[rev-vdW-DF2] silanol-terminated alpha-quartz SiO2(0001) (9.7 OH nm⁻², all geminal), ordered monolayer of the silanetriol C12H28O3Si (O-H* + R-Si(OH)3 → O-Si(OH)2R* + H2O, R = dodecyl), packing density 3.25 molecules/nm², 2 per supercell (remark: this kind of calculation missed its lab check; such tilts were far too large; the silanes aren't cross-linked): mean θ_tilt (tail axis to surface normal) = 54 degrees
[rev-vdW-DF2] adsorbate-free monoclinic HfO2(-111) surface, ordered monolayer of the alcohol C8H18O (R-OH → RO* + H*, R = octyl, H* on a surface anion), packing density 4.58 molecules/nm², 2 per supercell (remark: this kind of calculation missed its lab check; such tilts were far too large; protons moved, so the layer isn't quite the equation's product): mean θ_tilt (tail axis to surface normal) = 39.5 degrees
[rev-vdW-DF2] bare (100)-oriented TiN surface, ordered monolayer of the carboxylic acid C13H26O2 (R-COOH → RCOO* + ½ H2, R = dodecyl), packing density 3.2 molecules/nm², 2 per supercell (remark: this kind of calculation missed its lab check; such tilts were far too large): mean θ_tilt (tail axis to surface normal) = 56 degrees
[rev-vdW-DF2] bare Ru(0001) surface, ordered monolayer of the phosphonic acid C12H24F3O3P (R-PO(OH)2 → RPO3H* + ½ H2, R = 12,12,12-trifluorododecyl), packing density 4.54 molecules/nm², 2 per supercell (remark: this kind of calculation missed its lab check; such tilts were far too large): mean θ_tilt (tail axis to surface normal) = 36 degrees
[rev-vdW-DF2] Si(111) surface whose outermost atoms are each bonded to one terminal H, ordered monolayer of the alkyne C14H26 (Si-H* + R-C≡CH → Si-CH=CHR*, R = dodecyl), packing density 5.21 molecules/nm², 2 per supercell (remark: this kind of calculation missed its lab check; such tilts were far too large): mean θ_tilt (tail axis to surface normal) = 40 degrees
[rev-vdW-DF2] bare rutile TiO2(110), ordered monolayer of the thiol C18H38S (R-SH → RS* + H*, R = octadecyl, H* on a surface anion), 5.23 molecules per nm², 2 per cell (remark: this kind of calculation missed its lab check; sensitive to the slab's thickness; such tilts were far too large; not every molecule is bonded to the surface; protons moved, so the layer isn't quite the equation's product): mean θ_tilt (tail axis to surface normal) = 26 degrees
[rev-vdW-DF2] bare Cu(111) surface, ordered monolayer of the phosphonic acid C12H11O3P (R-PO(OH)2 → RPO3H* + ½ H2, R = biphenyl-4-yl), packing density 5.21 molecules/nm², 2 per supercell (remark: this kind of calculation missed its lab check; such tilts were far too large): mean θ_tilt (tail axis to surface normal) = 14 degrees
[rev-vdW-DF2] bare α-Al2O3(0001), ordered monolayer of the carboxylic acid C12H24O3 (R-COOH → RCOO* + H*, R = 11-hydroxyundecyl, H* on a surface anion), 3.41 molecules per nm², 2 per cell (remark: this kind of calculation missed its lab check; such tilts were far too large): mean θ_tilt (tail axis to surface normal) = 53 degrees
[rev-vdW-DF2] bare Ta(110) surface, ordered monolayer of the phosphonic acid C4H11O3P (R-PO(OH)2 → RPO3H* + ½ H2, R = butyl), packing density 5.21 molecules/nm², 2 per supercell (remark: this kind of calculation missed its lab check; such tilts were far too large; a proton has passed between the heads, so the equation gives their average form): mean θ_tilt (tail axis to surface normal) = 28.5 degrees
[rev-vdW-DF2] bare Mo(110) surface, ordered monolayer of the thiol C4H10S (R-SH → RS* + ½ H2, R = butyl), packing density 4.09 molecules/nm², 2 per supercell (remark: this kind of calculation missed its lab check; such tilts were far too large): mean θ_tilt (tail axis to surface normal) = 52 degrees
[rev-vdW-DF2] bare (111)-oriented Cu2O surface, ordered monolayer of the carboxylic acid C12H24O2 (R-COOH → RCOO* + H*, R = undecyl, H* on a surface anion), packing density 4.84 molecules/nm², 3 per supercell (remark: this kind of calculation missed its lab check; such tilts were far too large; a non-stoichiometric surface may be more stable; not every molecule is bonded to the surface; protons moved, so the layer isn't quite the equation's product; includes a rearrangement of the surface): mean θ_tilt (tail axis to surface normal) = 31.7 degrees
[rev-vdW-DF2] bare W(110) surface, ordered monolayer of the thiol C7H8S (R-SH → RS* + ½ H2, R = benzyl), packing density 4.72 molecules/nm², 2 per supercell (remark: this kind of calculation missed its lab check; such tilts were far too large): mean θ_tilt (tail axis to surface normal) = 29 degrees
[rev-vdW-DF2] adsorbate-free monoclinic WO3(001) surface, ordered monolayer of the amine C10H6F17N (R-NH2 → RNH2*, R = 1H,1H,2H,2H-perfluorodecyl), packing density 3.69 molecules/nm², 2 per supercell (remark: this kind of calculation missed its lab check; such tilts were far too large): mean θ_tilt (tail axis to surface normal) = 18.5 degrees
[rev-vdW-DF2] bare Au(111), ordered monolayer of the alkyne C20H38 (R-C≡CH → RCC* + ½ H2, R = octadecyl), 5.49 molecules per nm², 2 per cell (remark: this kind of calculation missed its lab check; such tilts were far too large; without the herringbone reconstruction): mean θ_tilt (tail axis to surface normal) = 19.5 degrees
[rev-vdW-DF2] bare wurtzite ZnO(10-10), ordered monolayer of the phosphonic acid C8H19O3P (R-PO(OH)2 → RPO3H* + H*, R = octyl, H* on a surface anion), 2.39 molecules per nm², 2 per cell (remark: this kind of calculation missed its lab check; such tilts were far too large; protons moved, so the layer isn't quite the equation's product): mean θ_tilt (tail axis to surface normal) = 63 degrees